With r2SCAN on HSE06 geometries, we obtain for B on N's site next to N on B's site in h-BN (space group P63/mmc) (at the measured lattice, charge -1, spin 1/2, about C1 symmetry, nucleus: B with 3 N at 1.44 to 1.48 Å, 4.03 Å from the atom with the most spin) (remark: this charge is never the stable one; in a test radical the isotropic part was over 25% off the all-electron value) an isotropic hyperfine parameter a for ¹¹B of 9.21 MHz and a ¹¹B anisotropic hyperfine constant b (A∥ = a + 2b) of 3.84 MHz.